Calculations on substitutional nitrogen (N_O) near the interface in an amorphous Al2O3-on-InGaZnO4 stack, both layers amorphous (z = 6.6 Å into a-InGaZnO4 (z = 0 at interface 2), bonding neighbors: 2 Ga, 1 In, 1 Zn) with HISS (remark: one site in one model; a metastable level in HSE06; the glass itself may hold the carrier; includes a wider rearrangement of the stack; not converged with the cell's size; an unsure charge correction; its depth differs with its charge; the same calculation in HSE06 missed its lab check) yield a thermodynamic transition level ε(+3/+2) relative to the valence band maximum of amorphous InGaZnO4 of 2.94 eV.

Calculations on Pd replacing Zn in ordered Mg0.25Zn0.75Se [P-43m] (chemically ordered alloy) with DD-RSH-CAM (remark: less sure for a partly filled d or f shell) yield a transition level ε(+1/0) measured from the VBM of 0.60 eV, a transition level ε(+1/0) measured down from the CBM of 2.77 eV, a transition level ε(0/-1) measured from the VBM of 1.71 eV and a transition level ε(0/-1) measured down from the CBM of 1.67 eV.

Calculations on the W interstitial in trigonal tellurium [P3_121] with HSE06 (remark: an unsure finite-size correction; a lower state may be missing; this method missed its lab check on levels) yield a zero-phonon energy for hole capture at a centre of charge 0 of 0.36 eV, a Franck–Condon shift for hole capture at charge 0 of 0.11 eV, an average phonon energy ⟨ħω⟩ for hole trapping at a defect of charge 0 of 13 meV, a S (Huang–Rhys, lower bound) for h⁺ capture at q = 0 of 8.5, a crossing-point barrier for nonradiative multiphonon hole capture by the center in charge state 0 of 0.14 eV and a peak emission energy Eem for hole capture at charge 0 (if radiative) of 0.25 eV.

With r2SCAN+rVV10//rev-vdW-DF2, we obtain for CoSi2(110) slab with Co/Si termination and a CH3O adsorbate layer (slab area 1.21 × 10⁻¹⁴ cm² per cell) (remark: not checked against measurements; the surface itself rearranges; at best metastable in rev-vdW-DF2; lies above a mixture of thinner and denser layers in rev-vdW-DF2) a coverage-dependent average formation energy per adsorbate, θ = 11.5 nm⁻², relative to CH4, H2O and H2 in the gas phase of 0.74 eV.

Calculations on the recoil ejection of Mg from the surface of hydroxylated MgO(111), with 13.1 bridging OH per nm² (single recoil event of 22.13 eV, Mg knocked outward at 0° to the surface normal, starting 2.02 Å below the highest atom, 6 Mg-O bonds to the substrate, 0.91 nm² supercell at 0 K) with r2SCAN molecular dynamics yield an upward displacement of the Mg atom at 33.73 fs of 3.56 Å, an upward displacement of the Mg atom at 40.17 fs of 4.04 Å, an upward displacement of the Mg atom at 48.38 fs of 4.57 Å, an upward displacement of the Mg atom at 55.83 fs of 5.01 Å, an upward displacement of the Mg atom at 66.33 fs of 5.58 Å and an upward displacement of the Mg atom at 75.33 fs of 6.02 Å.

Calculations on the etch step (*N)2SiF2 + H2O(g) → (*N)SiF2(OH) + *NH (H2O breaking the Si-N back bond; once the site has reacted with 1 HF) on β-Si3N4(10-10) with 4.5 NH2 and 4.5 NH per nm² (1.32 nm² cell) with rev-vdW-DF2//r2SCAN+rVV10 (remark: not checked against measurements) yield a reactant adsorption energy (negative if bound) of -0.67 eV and a reaction energy ΔEr (product relative to isolated reactants) of -0.29 eV.

Calculations on La-for-Ta substitution in amorphous Ta40W35Si25 (averaged over sites) with RPBE on r2SCAN geometries (remark: not checked against measurements; a learned potential made the glass; only 2 sites gave a value) yield a substitutional formation energy referenced to bulk La and bulk Ta of 2.89 eV.

Calculations on CdTe:Li (F-43m, N_Li = 2.3×10²⁰ cm⁻³, 1.56% of Cd sites) (ordered doping with neutral centers, lattice parameters constrained to undoped r2SCAN+rVV10 values, excluding spin-orbit coupling) with r²SCAN (remark: not checked against measurements) yield an EV − EF (undoped host with the same number of holes in jellium) of 0.081 eV.

With LDA on r2SCAN+rVV10 geometries, we obtain for a free-standing rutile (P42/mnm) TiO2(110) slab with 6 cation layers ((2×1) slab cell, clean, 1 Ba-for-Ti substitution and 1 V_O per 38 Å² surface unit cell, dopants in the surface cation plane) (remark: not checked against measurements) a solution energy (taking up rock-salt BaO and giving off rutile TiO2) of -0.856 eV per Ba and a change in E_vac(dopant side) − E_vac(far side) due to doping of -1.16 eV.

Calculations on a surface Ga atom (bonded to 3 N, and to N of the adsorbate; 0.1 Å below the adsorbate-free surface's top heavy atom) beside reacted NF3 (split into N2 (with N from the slab, on Ga) and 3 × F (on Ga)) on clean GaN(10-10) (adsorbed at an areal density of 1.01/nm²) with PBEsol ΔSCF on r2SCAN+rVV10 geometries (remark: its lab check passed, but had no case like this; other products may be lower) yield a gallium 2p3/2 core-electron binding energy shift (ΔCEBE) from the same level in the substrate of 1.11 eV.

Calculations on Ru replacing Ge in cristobalite-like germanium diselenide [I-42d] with DD-RSH-CAM (remark: a lower state may be missing) yield a photoluminescence linewidth at 300 K for recombination of a valence-band hole with the defect in charge state -1 of 0.37 eV.

Calculations on cleavage through a sheet of In on Cu sites in the (111) plane of Cu [Fm-3m] (6.03 In per nm² or 1 per 3 primitive cells of the plane, neutral cell, cut between atomic planes 2.06 Å apart) with r²SCAN yield an unrelaxed cleavage energy at full separation of 2.249 J/m².

With HISS, we obtain for O on N's site in h-BN [P63/mmc] (net spin 0 μB at charge +1 and 1 μB at charge 0) (remark: such values missed their lab check) a vertical defect-to-conduction-band transition energy, initial charge 0 of 2.63 eV and a vertical luminescence energy for valence-band hole capture, initial defect charge 0 of 3.63 eV.

With ωB97M-V/SMD//B3LYP-D4, we obtain for the breaking of the Si-O bond in a cluster model of SiGe, SiH2(GeH3)-OH, on reaction with F⁻ in the aqueous phase (3 additional explicit H₂O, etchant at 1 mol L⁻¹, associative reaction path) (remark: this method missed its lab check; no saddle was found, so a constrained structure stands in for it) a relative electronic energy of TS1 (Si–F bond forming, separated reactants = 0) of -16.8 kJ/mol and an E_elec(TS2, Si–O breaking and H transfer) − E_elec(separated reactants) of 28.7 kJ/mol.

Calculations on P substituting for Si close to the interface of SiO2 with the polar 4H-SiC surfaces (2.3 Å into the amorphous SiO2 from interface 2, the C face, (000-1), of 4H-SiC against SiO2, at a site bonded to 1 C + 3 O) with HSE06 (remark: one site in one model; one charge is only metastable; its depth differs with its charge; this method missed its lab check) yield a thermodynamic transition level ε(+1/-1) relative to the valence band maximum of amorphous SiO2 of 5.46 eV and a separation between the amorphous SiO2 conduction-band edge and the +1/-1 trap level, EC − Et of 2.01 eV.

With rev-vdW-DF2, we obtain for Al(CH3CH(CH2)CH3)3 adsorbed on Al/Sc-terminated Al3Sc(111) precovered with 2.0 acac per nm² (2.03 nm² cell, acac: acetylacetonate) an adsorbate net charge from Bader charge analysis of -0.39 e, a ΔWF on adsorption of 0.16 eV and a top harmonic vibrational frequency of the adsorbed species of 3013 cm⁻¹.

Calculations on a Zn atom (bonded to 4 O; 3.07 Å from the defect) at an O vacancy with one H 3.4 Å away (charge -1; as H on metal; the missing O was bonded to 3 In and 1 Zn; the metals nearest to the vacant site are In at 1.7 Å, Zn at 2.0 Å, Zn at 2.2 Å, Zn at 2.7 Å and Zn at 3.0 Å) in indium zinc oxide (amorphous, 1 In per 3 Zn) with LAK on r2SCAN geometries (remark: such values missed their lab check; a learned potential made the glass; it may ionize in a larger cell; metals trap two of the electrons, and in HSE06 such forms are almost never as stable as charge +1) yield a C_Q(⁶⁷Zn) of 12.4 MHz.

With PW6B95-D3(BJ)//ωB97X-D3(BJ), we obtain for the protolytic ligand substitution of InF3(g) with CH3C(O)OH(g) that produces In(CH3C(O)O)F2(g) and releases HF(g) an enthalpy change of the reaction at 298 K of -69.8 kJ/mol.

With rev-vdW-DF2//r2SCAN+rVV10, we obtain for the etch step (*Ge)2Ge(OH)2 + H2O(g) + H2O(g) → (*Ge)Ge(OH)3 + *GeH + H2O(g) (H2O breaking the Ge-Ge back bond, with a second H2O as the proton's relay; once the site has reacted with 1 H2O) on (111)-oriented germanium in which every top surface atom carries one H atom (simulation box with 1.25 nm² in-plane area) (remark: not checked against measurements) a co-adsorption energy of the two reactant molecules (negative if bound) of -0.96 eV, an E(separated products) − E(separated reactants) of 0.37 eV, a ΔE_rxn (separated reactants → separated products, best site found) of 0.30 eV, a final-state energy relative to the separated reactants (products still adsorbed) of -0.02 eV and a desorption energy E_des of the volatile product of 0.39 eV.

With HISS, we obtain for a near-interface oxygen vacancy in the Al2O3/In-terminated InAs(001) stack (3.2 Å into the amorphous Al2O3 from interface 2, the lower cation-terminated (001) face of InAs against Al2O3, at a site bonded to 3 Al) (remark: one site in one model; shallow levels aren't counted; includes a wider rearrangement of the stack; a nearby site is lower; a lower state of another sort isn't counted; a lower structure may be missing) a stable charge from the valence band maximum to the conduction band minimum of InAs of 2 e.

Calculations on Be on Mg's site in MgZn7Se8 [F-43m] (an ordered alloy) with HSE06 yield an only stable charge state of 0.00 e.

Calculations on the NH3-aided breaking of the Si-Si bond by H2O under aqueous conditions in silicon modeled as the cluster Si(SiH3)2F-SiH3 (3 additional explicit H₂O, etchant at 1 mol L⁻¹, associative reaction path) with r2SCAN-D4/SMD//B3LYP-D4 (remark: this method missed its lab check) yield a Gibbs energy change ΔG for forming the prereaction complex from the separated reactants at 25 °C of 21.3 kJ/mol, a G(TS1) − G(separated reactants) for Si–O bond formation with H transfer at 25 °C of 22.9 kJ/mol, a ΔG of the first intermediate (adduct) vs. separated reactants at 25 °C of 20.7 kJ/mol, a ΔG_TS2 (Si-Si breaking, T = 25 °C, relative to the free reactants) of 48.1 kJ/mol, a ΔG of the second intermediate vs. separated reactants (bond broken, new group bound to the center, 25 °C) of 47.2 kJ/mol and a free energy of the product complex with respect to the isolated reactants at 25 °C of -81.9 kJ/mol.

Calculations on an N atom (bonded to 3 Si, and to Zn of the surface) of intact adsorbed trisilylamine on ZnO(0001) (wurtzite, hydroxylated, 5.6 bridging OH/nm²) (adsorbed at an areal density of 0.92/nm²) with HSE06 ΔSCF on r2SCAN+rVV10 geometries (remark: its lab check passed, but had no case like this; the slab has an unscreened polarization field; the slab's own field lowers the top's lines by roughly 0.2 eV against the substrate's; at best metastable, as a reacted form is lower; a bond of the surface opens) yield an EB(N 1s) (adsorbate-free surface E_vac = 0, calibrated to one experimental line) of 401.12 eV.

Calculations on N diffusion along the coincidence interface of Rh(111) with N-terminated wurtzite AlN(000-1) (4:3 lattice match, 30° rotation, strains of -0.1% and -0.1% in AlN) with r²SCAN (remark: this method missed its lab check; an idealized interface) yield a segregation energy relative to the most stable site in bulk Rh (negative = favourable) of -0.63 eV.

With r2SCAN+rVV10, we obtain for initially bare Au(100), after adsorbing 8.9 Cl per nm² (1.34 nm² cell) (remark: a rebuilt layer, which a real surface needn't reach; from a provisional projection) a back-bond strength as mean ICOHP before modification, Au–Au bonds that stay intact at surface Au bonding to 1 added Cl of -0.71 eV and an avg. ICOHP (Au–Au back bonds, intact), after modification, surface Au bound to 1 added Cl of -0.66 eV.

Calculations on the aqueous conversion of [Co(NO3)2(H2O)4]⁺ (octahedral, singlet, ligand bound by 2 O) to [Co(NO3)2(H2O)3]⁺ (octahedral, singlet, ligand bound by 3 O) (balanced by liquid water; ligand, in any protonation state: nitrate) with ωB97M-V/SMD//B3LYP-D4 with no outer waters (remark: not checked against measurements) yield a standard free energy change ΔG° at 25 °C of 11.8 kJ/mol.

Calculations on the decomposition of surface-bound RuH2(PF3)4 to surface-bound RuH(PF3)4 and H on Ru(0001) with 5.7 coadsorbed CO per nm² (slab area 1.59 × 10⁻¹⁴ cm² per cell) with harmonic transition-state theory on optB88-vdW//rev-vdW-DF2 (remark: the same calculation in rev-vdW-DF2 missed its lab check on clean surfaces' barriers; it may split as it lands; may be too fast, as any rise to the separated fragments isn't counted) yield a log10 of the forward rate constant in s⁻¹ at 200 °C of 11.7, a log10 of the forward rate constant in s⁻¹ at 300 °C of 12.0 and a log10 of the forward rate constant in s⁻¹ at 400 °C of 12.1.

With r2SCAN+rVV10, we obtain for zb-AlN:B,La with B on 12.5% and La on 12.5% of cation sites (fully relaxed, single Al36B6La6N48 SQS) a CN_eff(N) of 2.8 and an average length of bonds to N of 1.788 Å.

With HISS, we obtain for a pair made of Sc replacing Si and vanadium replacing Si in 4H-silicon carbide [P6_3mc] (kk configuration on Si sites, total magnetic moment 1 μ_B for q = +1 and 0 μ_B for q = 0, metastable configuration for q = 0) (remark: such values missed their lab check) a Franck–Condon energy EFC in final charge state +1, from the ground-state geometry of initial charge state 0 of 0.49 eV, a Huang–Rhys factor in charge state +1, starting from the geometry of charge state 0 of 8.1, an effective phonon energy ħΩ in charge state +1, along the +1/0 configuration coordinate of 54 meV, a Franck–Condon energy EFC in final charge state 0, from the ground-state geometry of initial charge state +1 of 0.53 eV, a Huang–Rhys factor in charge state 0, starting from the geometry of charge state +1 of 8.6 and an effective phonon energy ħΩ in charge state 0, along the +1/0 configuration coordinate of 56 meV.

With LDA, we obtain for rock-salt MgO:Zr with 1 Zr_Mg and 1 Mg vacancy in 16 formula units (lowest-energy configuration found, zero stress, space group I4/mmm, pseudocubic axes with a ≤ b ≤ c) (remark: the same calculation in r2SCAN+rVV10 missed its lab check) a soft phonon frequency for polarization along a of 267 cm⁻¹, a soft-mode frequency along the b axis of 267 cm⁻¹, a frequency of the soft mode polarized along c of 286 cm⁻¹, a soft-mode fraction of the ionic dielectric tensor component ε_ion,aa of 0.13, a soft-mode fraction of the ionic dielectric constant along b of 0.13 and a relative weight of the soft mode in the phonon part of the permittivity (E ∥ c) of 0.41.

Calculations on isolated Ru(ads) on biaxially strained Pt(111) (ε = −3%, compressive) with transition-state theory on r2SCAN+rVV10 (remark: not checked against measurements; only a scale, as the barrier is under 3 kT) yield an adatom hop rate per path along the easy diffusion direction at 400 °C of 2.2e+11 s⁻¹.

Calculations on the band of the Si-H stretch of SiH bonded to two Si and Sn (one mode per cell) at the reacting site before the step H* + H* → H2(g) (at neighbouring atoms of two dimers in one row (Si-H and Sn-H)) on H-covered Si(001)-2×1 (2.4 nm² cell) with rev-vdW-DF2 (remark: not checked against measurements) yield an IR intensity per cell with the field normal to the surface of 18 km/mol.